## VCo3 [Pm-3m], Re substituting for V, 1 in 8
DFT (r2SCAN) results
average DOS within approximately ±0.4 eV of the Fermi level: 0.801 states/eV per atom